We ran DFT (r2SCAN) on Sb on Si's site in ZrSiO4 [I41/amd] (remark: this charge state isn't settled) and found that its d_min(Sb–O), q = -3 is 2.00 angstrom and its magnitude of the Sb displacement from its lattice site for defect charge -3 is 0.68 angstrom.